When Ba<sub>6</sub>AgSb<sub>2</sub>I<sub>3</sub> (space group C2/m) is calculated with HSE06, the computed band gap is 0.00 eV. When Ba<sub>2</sub>Gd<sub>2</sub>Si<sub>4</sub>O<sub>13</sub> (space group C2/c) is calculated with HSE06, the computed band gap is 6.65 eV. When NiPd<sub>14</sub>In (space group Amm2) is calculated with r2SCAN, the computed band gap is 0.00 eV. We ran HSE06 on C9H10ClCuNO3P (space group P-1) and found that its computed band gap is 3.43 eV.